Computed values

1. P at the Σ7 (21-30)[0001] symmetric tilt grain boundary in hcp Ru, substituting for Ru, 3.28 solute atoms per nm²: PBEsol + Landauer transport (remark: the same calculation in r2SCAN missed its lab check on pure metals' clean boundaries; the solute changed the boundary's structure; may not be converged) impurity-induced excess boundary resistance (resistance × area) 0.243 fΩ m², AR 0.823 fΩ m², average reflection probability R 54.5 %, Landauer conductance per unit cross-sectional area 0.6628 ×10¹⁵ S/m²
2. S at the Σ3 (111)[1-10] symmetric tilt grain boundary (coherent twin) in fcc Cu, substituting for Cu, 1.51 solute atoms per nm²: r2SCAN + Landauer transport (remark: this method missed its lab check on pure metals' clean boundaries; the solute hardly binds there; the solute's site lies off the boundary plane; may not be converged) impurity-induced excess boundary resistance (resistance × area) 0.222 fΩ m², AR 0.247 fΩ m², average reflection probability R 21.6 %, Landauer conductance per unit cross-sectional area 0.8753 ×10¹⁵ S/m²
3. CsCl-type NiAl Σ3 (112)[1-10] symmetric tilt boundary with Mn replacing Al, 4.98 solute atoms per nm²: PBEsol + Landauer transport (remark: the same calculation in r2SCAN missed its lab check on pure metals' clean boundaries; what a magnetic solute adds depends strongly on the functional; may not be converged) impurity-induced excess boundary resistance (resistance × area) 0.25 fΩ m², AR 0.531 fΩ m², average reflection probability R 35.8 %, Landauer conductance per unit cross-sectional area 0.6743 ×10¹⁵ S/m²
4. interstitial O solute at the Σ33 (-2 -13 5)/(-3 -3 2) asymmetric grain boundary of bcc Mo, θ = 33.6°, site ranked 47 of 90 from the most stable by a learned potential, 0.72 solute atoms per nm²: LAK + Landauer transport (remark: the same calculation in r2SCAN missed its lab check on pure metals' clean boundaries) impurity-induced excess boundary resistance (resistance × area) 0.050 fΩ m², AR 0.937 fΩ m², mean electron reflectivity seen from the (-2 -13 5) grain 52.6 %, mean electron reflectivity seen from the (-3 -3 2) grain 52.1 %, Landauer conductance per unit cross-sectional area 0.5589 ×10¹⁵ S/m²
5. S substituting for Si at the Σ11 (113)[1-10] symmetric tilt grain boundary in fluorite CoSi2, 2.13 solute atoms per nm²: r2SCAN + Landauer transport (remark: this method missed its lab check on pure metals' clean boundaries; may not be converged) impurity-induced excess boundary resistance (resistance × area) 0.81 fΩ m², AR 2.80 fΩ m², average reflection probability R 69.2 %, Landauer conductance per unit cross-sectional area 0.2474 ×10¹⁵ S/m²
6. O at the Σ11 (113)[1-10] symmetric tilt grain boundary in fcc Rh, interstitial, 2.78 solute atoms per nm²: LAK + Landauer transport (remark: the same calculation in r2SCAN missed its lab check on pure metals' clean boundaries) impurity-induced excess boundary resistance (resistance × area) 0.105 fΩ m², AR 0.291 fΩ m², average reflection probability R 40.9 %, Landauer conductance per unit cross-sectional area 1.407 ×10¹⁵ S/m²
7. substitutional Zn on the Si site at the (112)[1-10] symmetric tilt grain boundary of C11b MoSi2, 1.22 solute atoms per nm²: PBEsol + Landauer transport (remark: the same calculation in r2SCAN missed its lab check on pure metals' clean boundaries; may not be converged; sensitive to the cell, as the crystal has few channels) impurity-induced excess boundary resistance (resistance × area) 8.2 fΩ m², AR 21.9 fΩ m², average reflection probability R 76.0 %, Landauer conductance per unit cross-sectional area 0.03467 ×10¹⁵ S/m²
8. Si substituting for Ru at the Σ5 (210)[001] symmetric tilt grain boundary in CsCl-type RuAl, 0.84 solute atoms per nm²: r2SCAN + Landauer transport (remark: this method missed its lab check on pure metals' clean boundaries; may not be converged) impurity-induced excess boundary resistance (resistance × area) 0.56 fΩ m², AR 2.37 fΩ m², average reflection probability R 76.0 %, Landauer conductance per unit cross-sectional area 0.3207 ×10¹⁵ S/m²
9. W at the Σ11 (113)[1-10] STGB of Ir (fcc), substituting for Ir, 8.16 solute atoms per nm²: PBEsol+SOC + Landauer transport (remark: the same calculation in r2SCAN missed its lab check on pure metals' clean boundaries; may not be converged) impurity-induced excess boundary resistance (resistance × area) 0.533 fΩ m², AR 0.862 fΩ m², average reflection probability R 62.5 %, Landauer conductance per unit cross-sectional area 0.7257 ×10¹⁵ S/m²
10. B-for-Si substitution at the (101) twin boundary of C54-TiSi2, 1.24 solute atoms per nm², with a the shortest axis and c the longest: r2SCAN + Landauer transport (remark: this method missed its lab check on pure metals' clean boundaries; may not be converged) impurity-induced excess boundary resistance (resistance × area) -0.001 fΩ m², AR 0.981 fΩ m², average reflection probability R 38.7 %, Landauer conductance per unit cross-sectional area 0.3945 ×10¹⁵ S/m²